Calculated properties

We ran PBEsol on Ti substituting for Sc (next to 3 As, 1 Ge and 2 Se) in Sc4GeAs2Se in P2/m (25% Ti) and found that its density of states within about 0.4 eV of the Fermi energy is 0.380 states/eV per atom.
When A15 PtMo3 in #223 is calculated with AM05, the density of states within about 0.4 eV of the Fermi energy is 0.954 states/eV per atom, the modulus of rigidity (Hill average) is 97.66 GPa, the VRH Young's modulus is 264.0 GPa, the stiffness matrix element C11 is 546.0 GPa, the stiffness matrix element C12 is 172.4 GPa and the stiffness matrix element C44 is 61.30 GPa.
We ran vdW-DF2 on Se substituting for S (site 1 of 4) in WSnS2Te2 in P1 (1 in 8) and found that its density of states within about 0.4 eV of the Fermi energy is 0.377 states/eV per atom.
We ran AM05 on YRh2Sn in I4/mmm and found that its density of states within about 0.4 eV of the Fermi energy is 0.487 states/eV per atom.
When Au on the Cu site (Au_Cu) in Zn3Cu2Y in #191 (1 in 12) is calculated with HSE12s, the density of states within about 0.4 eV of the Fermi energy is 0.403 states/eV per atom.
When the neutral Y vacancy (V_Y) in Al8NiY2 in #123 (33-atom cell) is calculated with r2SCAN, the density of states within about 0.4 eV of the Fermi energy is 0.292 states/eV per atom.
When SnYMg14 in #38 is calculated with r2SCAN, the density of states within about 0.4 eV of the Fermi energy is 0.442 states/eV per atom.
We ran PBEsol on GaInAg2Sr in #44 and found that its density of states within about 0.4 eV of the Fermi energy is 0.470 states/eV per atom.
When a neutral Mn interstitial in MnAu7 in I4/mmm (32-atom cell) is calculated with PBEsol, the density of states within about 0.4 eV of the Fermi energy is 0.385 states/eV per atom, the spin polarization near the Fermi level is -3.67 %, the total spin magnetic moment of the cell is 3.985 μB and the highest spin magnetic moment among all atomic sites is 4.003 μB.
When K on the Ba site (K_Ba) in cubic perovskite FeBaO3 (1 in 8) is calculated with r2SCAN, the density of states within about 0.4 eV of the Fermi energy is 0.186 states/eV per atom, the total spin magnetic moment of the cell is 30.98 μB and the highest spin magnetic moment among all atomic sites is 3.295 μB.
When Ga on the Al site (Ga_Al) (3-fold site) in SnAl5Sr3Ba2 in #187 (1 in 20) is calculated with BEEF-vdW (remark: doubtful), the density of states within about 0.4 eV of the Fermi energy is 0.394 states/eV per atom.
When the neutral Ni vacancy (V_Ni) in ordered LaNiGe0.5Si0.5 in #99 (24-atom cell) is calculated with LDA, the density of states within about 0.4 eV of the Fermi energy is 0.877 states/eV per atom.
We ran r2SCAN on BiPd6Mn in #123 and found that its density of states within about 0.4 eV of the Fermi energy is 0.592 states/eV per atom, its spin polarization near the Fermi level is -1.76 % and its highest spin magnetic moment among all atomic sites is 4.325 μB.
When a neutral Mo-on-Hf antisite in HfTiMoCo in F-43m (32-atom cell) is calculated with r2SCAN (remark: doubtful), the density of states within about 0.4 eV of the Fermi energy is 0.691 states/eV per atom.
We ran mBEEF on a neutral Ca vacancy (site 2 of 2) in Ca2IrB in R3m (28-atom cell) and found that its density of states within about 0.4 eV of the Fermi energy is 0.544 states/eV per atom.
When Fe substituting for Ir (site 1 of 3) in Ir5Al in Cmmm (1 in 30) is calculated with HSE06, the density of states within about 0.4 eV of the Fermi energy is 0.607 states/eV per atom, the spin polarization near the Fermi level is 2.35 %, the total spin magnetic moment of the cell is 3.818 μB and the highest spin magnetic moment among all atomic sites is 3.595 μB.
We ran r2SCAN on Na on the Sr site (Na_Sr) in AlGa2Pt4Sr in #166 (1 in 4) and found that its density of states within about 0.4 eV of the Fermi energy is 0.348 states/eV per atom.
When the neutral Pt vacancy (V_Pt) (site 2 of 3) in ordered PtSe1.6Te0.4 in #164 (45-atom cell) is calculated with r2SCAN+D3(BJ), the density of states within about 0.4 eV of the Fermi energy is 0.247 states/eV per atom.
We ran vdW-DF-C09 on GaZn3Y4 in #166 and found that its density of states within about 0.4 eV of the Fermi energy is 0.829 states/eV per atom.
We ran N12 on CaCu6Ge2 in P4/mmm and found that its density of states within about 0.4 eV of the Fermi energy is 0.311 states/eV per atom.
We ran HSE06 on Cu5Ni6Ta in #10 and found that its density of states within about 0.4 eV of the Fermi energy is 0.320 states/eV per atom.
We ran r2SCAN on Al substituting for Ga in MnGa4 in R-3m (1 in 24) and found that its density of states within about 0.4 eV of the Fermi energy is 0.243 states/eV per atom, its total spin magnetic moment of the cell is 0.000 μB and its highest spin magnetic moment among all atomic sites is 1.798 μB.
When Fe on the Nb site (Fe_Nb) in L12 Ir3Nb (1 in 8) is calculated with r2SCAN+rVV10, the density of states within about 0.4 eV of the Fermi energy is 0.455 states/eV per atom, the spin polarization near the Fermi level is 5.84 %, the total spin magnetic moment of the cell is 4.477 μB and the highest spin magnetic moment among all atomic sites is 3.528 μB.
We ran r2SCAN+SOC on the neutral Ir vacancy (Vac_Ir) (site 1 of 3) in Ir3Ru3V2 in #6 (32-atom cell) and found that its density of states within about 0.4 eV of the Fermi energy is 0.910 states/eV per atom.
When the neutral Sc vacancy (V_Sc) (13-fold site) in Sn2PtSc6 in #157 (27-atom cell) is calculated with r2SCAN+SOC, the density of states within about 0.4 eV of the Fermi energy is 1.064 states/eV per atom.
When the neutral Ag vacancy (V_Ag) in AgAu2Te4 in #15 (28-atom cell) is calculated with optPBE-vdW, the density of states within about 0.4 eV of the Fermi energy is 0.470 states/eV per atom.
When a neutral native Mg interstitial (Mg_i) in ordered MgIn4.5Ga0.5 in #123 (24-atom cell) is calculated with HSE06, the density of states within about 0.4 eV of the Fermi energy is 0.339 states/eV per atom.
When Sn substituting for Ga in LaCu2Ga3 in P6/mmm (1 in 18) is calculated with HSE06, the density of states within about 0.4 eV of the Fermi energy is 0.272 states/eV per atom.
When Sb on the Si site (Sb_Si) in Ta2TiSi2 in #127 (1 in 12) is calculated with r2SCAN, the density of states within about 0.4 eV of the Fermi energy is 0.403 states/eV per atom.
We ran HSE06 on Y substituting for Hf (next to 9 Hf, 1 Mo and 4 Pd) in Hf4MoPd in P4/mmm (1 in 16) and found that its density of states within about 0.4 eV of the Fermi energy is 0.969 states/eV per atom.
When As substituting for Te (site 1 of 2) in Sn2S3Te in P1 (1 in 4) is calculated with rVV10, the density of states within about 0.4 eV of the Fermi energy is 0.212 states/eV per atom.
We ran LDA on the neutral Nb vacancy (V_Nb) (site 1 of 2) in MoNb2TaS8 in #25 (24-atom cell) and found that its density of states within about 0.4 eV of the Fermi energy is 0.509 states/eV per atom.